Simulation summary

Sc7Cl10 [C2/m], neutral Sc vacancy (site 3 of 4), 51-atom cell | DFT (r2SCAN) | electronic DOS in a window of about ±0.4 eV centered on the Fermi energy: 0.481 states/eV per atom
trigonal Ge3C [P3m1, no. 156], neutral carbon antisite on the germanium site (next to 3 C), 36-atom supercell | DFT-PBE | electronic DOS in a window of about ±0.4 eV centered on the Fermi energy: 0.269 states/eV per atom